{"formula": "fluorinated m-ZrO2(001) (7.5 bridging F nm⁻²)", "case": "recoil ejection of O from the surface, O recoil perpendicular to and away from the surface, site 1.75 Å below the outermost atom, 3 O–Zr surface bonds, cell area 1.07 nm², 0 K", "xc": "r²SCAN molecular dynamics", "remark": "not checked against measurements", "outward E_kin of O after escape (estimate for 12.27 eV recoil) [eV]": 0.33, "outward E_kin of O after escape (estimate for 13.79 eV recoil) [eV]": 2.32}
{"formula": "bare rutile SnO2(110)", "case": "recoil ejection of O from the surface, kick 50° from the outward normal at a random open azimuth to the O atom, which has 2 O-Sn bonds to the surface and is outermost, 1.29 nm² cell at 0 K", "xc": "r²SCAN molecular dynamics", "remark": "not checked against measurements", "outward E_kin of O after escape (estimate for 7.515 eV recoil) [eV]": 0.12, "outward E_kin of O after escape (estimate for 8.709 eV recoil) [eV]": 0.60, "outward E_kin of O after escape (estimate for 12.5 eV recoil) [eV]": 2.25}